Simulation summary

| Formula | System | Functional | Aluminum-nitrogen distance in the activated complex (bond being broken) [Å] | Absolute value of the transition-state imaginary frequency, frozen slab [cm⁻¹] | net atomic Bader charges summed over the adsorbate in the transition state [e] | ZPE correction to the forward barrier [eV] |
|---|---|---|---|---|---|---|
| reaction Al(N(CH3)2)2(dmap)* → Al(N(CH3)2)(dmap)* + N(CH3)2* on Al-terminated NiAl(100) | dmap: 1-dimethylamino-2-propoxide | rev-vdW-DF2 | 2.47 | 155 | -1.67 | 0.01 |